Crystal  Symmetry  Case  Functional  Result
MnTlP  P4/nmm  -  r²SCAN+rVV10  density 7.31 g/cm³; energy above competing phases 62 meV/atom; cohesive energy 3.45 eV/atom; states at Fermi level 0.13 per eV per atom
Ni₇O₈  C2/m  -  PBE+U  density 5.91 g/cm³; states at Fermi level 0.29 per eV per atom
AlSiCN  Pmc21  -  r2SCAN meta-GGA  density 3.24 g/cm³; energy above competing phases 34 meV/atom; cohesive energy 6.10 eV/atom
zircon-type ScAsO4  I41/amd  -  r²SCAN+rVV10  density 4.45 g/cm³; energy above competing phases -113 meV/atom; cohesive energy 5.64 eV/atom
CsNpO₄  Cmcm  spin-unpolarized  DFT (PBE)  density 5.85 g/cm³; cohesive energy 5.52 eV/atom
Na3LaSb2  P-3m1  -  r²SCAN+rVV10  density 4.47 g/cm³; energy above competing phases 35 meV/atom; cohesive energy 3.05 eV/atom
NbReCl₆  Fm-3m  -  r2SCAN meta-GGA  density 3.57 g/cm³; energy above competing phases 449 meV/atom; cohesive energy 3.56 eV/atom; states at Fermi level 0.16 per eV per atom
cubic antiperovskite Ca₃BiN  -  -  r²SCAN+rVV10  density 4.95 g/cm³; cohesive energy 4.05 eV/atom
LiCaC₂N  Cmc2₁  -  DFT (PBEsol)  density 2.42 g/cm³
MgCr₃O₆  R3  -  r2SCAN meta-GGA  density 4.77 g/cm³; cohesive energy 5.38 eV/atom
Ca₂ZrBr₆  P2₁/m  -  r²SCAN+rVV10  density 4.02 g/cm³; energy above competing phases 56 meV/atom; cohesive energy 4.13 eV/atom
Na₂CaS₂  Pbcn  -  r2SCAN meta-GGA  density 1.97 g/cm³; energy above competing phases 141 meV/atom; cohesive energy 3.64 eV/atom
zircon-type EuVO₄  -  -  r2SCAN meta-GGA  density 5.31 g/cm³; energy above competing phases -154 meV/atom; cohesive energy 6.02 eV/atom
LiMnMoF₆  P-31c  -  r2SCAN meta-GGA  density 4.19 g/cm³; energy above competing phases -8 meV/atom; cohesive energy 4.58 eV/atom
Y₂(CN₂)₃  C2/m  -  DFT (PBE)  density 3.46 g/cm³; energy above competing phases 23 meV/atom; cohesive energy 6.56 eV/atom
Nb₄Ir₄Ga₅  P-43m  -  r2SCAN meta-GGA  density 11.08 g/cm³; energy above competing phases 16 meV/atom; cohesive energy 5.80 eV/atom; states at Fermi level 0.51 per eV per atom
Sr₂CrRuO₆  P-3m1  -  r2SCAN meta-GGA  density 5.84 g/cm³; energy above competing phases 16 meV/atom; cohesive energy 5.45 eV/atom
YAcPdSe₂S  Cmcm  -  r2SCAN meta-GGA  density 7.16 g/cm³; energy above competing phases 11 meV/atom; cohesive energy 5.26 eV/atom
KLi₂BaTe₄  I4mm  -  r2SCAN meta-GGA  density 4.61 g/cm³; energy above competing phases 11 meV/atom; cohesive energy 3.13 eV/atom; states at Fermi level 0.16 per eV per atom
Se₂S  C2  -  r²SCAN+rVV10  density 4.04 g/cm³; energy above competing phases 35 meV/atom; cohesive energy 2.79 eV/atom
CuTeSeCl  P2₁/c  -  r²SCAN+D4  density 4.95 g/cm³; energy above competing phases 12 meV/atom
HfSeS  P3m1  -  DFT (PBE)  density 5.76 g/cm³; cohesive energy 5.49 eV/atom
Cs₂KCdCl₅  Pmm2  -  r²SCAN+rVV10  density 3.22 g/cm³; energy above competing phases 42 meV/atom; cohesive energy 3.18 eV/atom
CoCrVO₇  P1  -  r2SCAN meta-GGA  density 3.80 g/cm³; energy above competing phases 24 meV/atom; cohesive energy 5.11 eV/atom